First-principles data

According to r2SCAN, CdLu2O4 (Fd-3m) has a ΔE_f of -3.1 eV atom⁻¹.
According to r2SCAN, BBaO4Y (Pmma) has a mass per unit volume of 4.89 g/cm3, an energy relative to competing phases of 91 meV per atom and a cohesive energy of 6.63 eV atom⁻¹.
At the r2SCAN+rVV10 level, MoO2(SeO3) (P-1) shows a mass per unit volume of 4.21 g/cm3 and a cohesive energy of 4.77 eV atom⁻¹.
According to r2SCAN, CoGeS3 (C2221) has a calculated band gap volume deformation potential of 1.01 eV, a band gap pressure coefficient of -26.1 meV per GPa, a calculated hydrostatic deformation potential of the lowest direct gap (dE_g^dir/dlnV) of 2.62 eV and a magnetic moment enhancement for a volume increase of 1% of 0.40 %.
At the r2SCAN+U level, HgSc8Cr8F48 (F-43m) (remark: the magnetic order is undecided) shows a net magnetic moment μ of 0.0 μB per atom.
At the r2SCAN level, Ag2IrO6W (P-1) shows a V/N of 14 Å3/atom.
At the r2SCAN+U level, Cd4Zn7CoMo12O48 (C2) (remark: the magnetic order is undecided) shows a net magnetic moment μ of 0.0 μB per atom.
Experimentally, MnS2 (hauerite, Pa-3) has a bulk modulus of 76 GPa (powder, isothermal, static compression). According to r2SCAN+rVV10, MnS2 (manganese disulfide) (P42/nmc) has a bulk modulus K of 26 GPa.